Computed values

Q: What does PBE0-D3(BJ)//ωB97X-D3(BJ) give for the gas-phase dissociative ionization e⁻ + nBuNH2 → nBu⁺ (rearranged) + NH2 + 2 e⁻ (parent molecule: butylamine)?
A: The thermodynamic threshold energy at 0 K is 10.54 eV.

Task: estimate the B2GP-PLYP-D3(BJ)//ωB97X-D3(BJ) result for the gas-phase electron-impact dissociative ionization Mo(CO)5(PF3) + e⁻ → CO⁺ + Mo(CO)4(PF3) + 2e⁻ (remark: not checked against measurements).
Answer: thermodynamic threshold energy at 0 K 15.83 eV

Task: estimate the ωB97M-V//ωB97X-D3(BJ) result for the gas-phase dissociative electron attachment e⁻ + ZnCp → Zn + Cp⁻ (remark: not checked against measurements).
Answer: thermodynamic threshold energy at 0 K -1.13 eV

Q: What does ωB97M-V//ωB97X-D3(BJ) give for the gas-phase dissociative electron attachment e⁻ + SiHClBrI → SiHBrI⁻ + Cl (remark: not checked against measurements)?
A: The thermodynamic threshold energy at 0 K is 1.83 eV.

Q: What does B2GP-PLYP-D3(BJ)//ωB97X-D3(BJ) give for the gas-phase electron-impact dissociative ionization (LiF)2 + e⁻ → LiF⁺ + LiF + 2e⁻ (remark: not checked against measurements)?
A: The thermodynamic threshold energy at 0 K is 13.62 eV.

Q: What does CCSD(T)//ωB97X-D3(BJ) give for the gas-phase dissociative ionization e⁻ + SnH(NMe2) → SnH + NMe2⁺ + 2 e⁻ (remark: not checked against measurements; a ground state's spin is unsure; the ion is taken intact, though it has a lower isomer)?
A: The thermodynamic threshold energy at 0 K is 11.73 eV.

Task: estimate the r2SCAN-D4//ωB97X-D3(BJ) result for the gas-phase ion-pair formation e⁻ + BF2(OH2) → BF(OH2)⁺ + F⁻ + e⁻ (remark: not checked against measurements).
Answer: thermodynamic threshold energy at 0 K 9.75 eV

Task: estimate the CCSD(T)//ωB97X-D3(BJ) result for the gas-phase dissociative electron attachment e⁻ + EtPO3H2 → CH3CH2P(O)OH + OH⁻ (parent molecule: ethylphosphonic acid) (remark: not checked against measurements).
Answer: thermodynamic threshold energy at 0 K 3.37 eV